Computed values

crystal	case	method	remark	ΔE_ads for the molecularly adsorbed state (negative = stable) [eV]
a-SiO2 (4.1 OH/nm²)	chlorotrimethylsilane adsorbed, lateral cell area: 1.45 nm²	ωB97M-V//r2SCAN+rVV10	not checked against measurements; one patch of a glass that a learned potential made; the slab has a lower form	-0.87
NH2/NH-terminated amorphous Si3N4 (4.3 NH2/nm², 4.3 NH/nm²)	(cyclopentadienyl)tris(dimethylamido)hafnium adsorbed on a full inhibitor layer of acetic acid (bound by AcOH + NH2* → C2H3O2* + NH3; 4.3 per nm²), less one molecule per cell,, lateral cell area: 1.16 nm²	optB88-vdW//r2SCAN+rVV10	not checked against measurements; one patch of a glass that a learned potential made; the slab has a lower form	-1.15